Computed values

r2SCAN meta-GGA run on O₆PbSr₂Zr in P2₁/c, monoclinic, at T = 300 K finished: ω at 50% κ_ph accumulation (100 nm grains) = 67 cm-1, ω at 90% κ_ph accumulation (100 nm grains) = 265 cm-1
r²SCAN+rVV10 run on MgIn₂Se₄ (magnesium indium selenide) in R-3m, rhombohedral, at T = 600 K finished: ω at 50% κ_ph accumulation (100 nm grains) = 49 cm-1, ω at 90% κ_ph accumulation (100 nm grains) = 86 cm-1
r²SCAN+U run on NiP₂O₆ (nickel metaphosphate) in C2/c, monoclinic, at T = 300 K finished: ω at 50% κ_ph accumulation (100 nm grains) = 120 cm-1, ω at 90% κ_ph accumulation (100 nm grains) = 338 cm-1
r²SCAN+U run on Mg2NiTa2O8 in C2/c, at 600 K finished: ω at 50% κ_ph accumulation (100 nm grains) = 70 cm-1, ω at 90% κ_ph accumulation (100 nm grains) = 395 cm-1
r²SCAN+U run on Mn3OF5 in C2/m, at 600 K finished: ω at 50% κ_ph accumulation (100 nm grains) = 77 cm-1, ω at 90% κ_ph accumulation (100 nm grains) = 200 cm-1
r2SCAN meta-GGA run on RhSn2 in I4/mcm, at 600 K finished: ω at 50% κ_ph accumulation (100 nm grains) = 61 cm-1, ω at 90% κ_ph accumulation (100 nm grains) = 135 cm-1
r2SCAN meta-GGA run on Ba₂FLa₃O₁₂Si₃ in P6₃/m, hexagonal, at T = 600 K finished: ω at 50% κ_ph accumulation (100 nm grains) = 45 cm-1, ω at 90% κ_ph accumulation (100 nm grains) = 211 cm-1
r2SCAN meta-GGA run on AsB₃O₆ in C2, monoclinic, at T = 300 K finished: ω at 50% κ_ph accumulation (100 nm grains) = 125 cm-1, ω at 90% κ_ph accumulation (100 nm grains) = 545 cm-1
r2SCAN meta-GGA run on Cl₂Hg₂O₂Sr in P2₁/c, monoclinic, at T = 300 K finished: ω at 50% κ_ph accumulation (100 nm grains) = 29 cm-1, ω at 90% κ_ph accumulation (100 nm grains) = 106 cm-1
r²SCAN+rVV10 run on Br₉Cs₃Nb₂ in P6₃/mmc, hexagonal, at T = 300 K finished: ω at 50% κ_ph accumulation (100 nm grains) = 25 cm-1, ω at 90% κ_ph accumulation (100 nm grains) = 205 cm-1
r²SCAN+rVV10 run on Mn₃Si₂Te₆ (manganese silicon telluride) in P-31c, trigonal, at T = 300 K finished: ω at 50% κ_ph accumulation (100 nm grains) = 41 cm-1, ω at 90% κ_ph accumulation (100 nm grains) = 88 cm-1
r²SCAN+rVV10 run on TaS3 in P21/m, at 300 K finished: ω at 50% κ_ph accumulation (100 nm grains) = 55 cm-1, ω at 90% κ_ph accumulation (100 nm grains) = 227 cm-1
r2SCAN meta-GGA run on O₂₆Si₄Sr₃Ta₆ in P-62m, hexagonal, at T = 300 K finished: ω at 50% κ_ph accumulation (100 nm grains) = 148 cm-1, ω at 90% κ_ph accumulation (100 nm grains) = 658 cm-1
r2SCAN meta-GGA run on half-Heusler GaLiSi, at T = 600 K finished: ω at 50% κ_ph accumulation (100 nm grains) = 89 cm-1, ω at 90% κ_ph accumulation (100 nm grains) = 165 cm-1
r²SCAN+U run on goethite (iron oxyhydroxide) in Pnma, orthorhombic, at T = 300 K finished: ω at 50% κ_ph accumulation (100 nm grains) = 124 cm-1, ω at 90% κ_ph accumulation (100 nm grains) = 269 cm-1
r²SCAN+U run on Cu₂Mn₃O₈ in C2/m, monoclinic, at T = 600 K finished: ω at 50% κ_ph accumulation (100 nm grains) = 96 cm-1, ω at 90% κ_ph accumulation (100 nm grains) = 311 cm-1